DFT results

Crystal	System	Method	Remark	Result
Cl/Si0.5Ge0.5(100)-(2×1) at a coverage of 1 Cl per dimer atom	one impact of a neutral 50 eV Ar atom, incident at 75° from the normal, on a line that passes 1.96 Å from Cl 2.0 Å above the top and 1.78 Å from Cl 1.9 Å above the top, slab at 0 K	r2SCAN molecular dynamics	not checked against measurements; the error in the total energy is over a tenth of the energy lost; one trajectory, not a mean	Ar kinetic energy after reflection 47.00 eV; kinetic energy of reflected argon normalised to its impact energy (E/E_0) 94.0 %
monoclinic Ga2O3	Ge-O pair (Ge(Ga)–O(i)), charge 0, spin 1/2, on the Ga site with 4 O at a mean 1.84 Å, about C1 symmetry, nucleus: Ga with 4 O at 1.83 to 1.86 Å, 2.64 Å from the atom with the most spin	HSE06	this charge is never the stable one	⁶⁹Ga quadrupole coupling constant 25.5 MHz; asymmetry of the EFG tensor 0.30; Voronoi atomic spin population ρ -0.005 electrons; site-projected net spin of s character (PAW sphere) -0.002 electrons; site-projected net spin of p character (PAW sphere) -0.004 electrons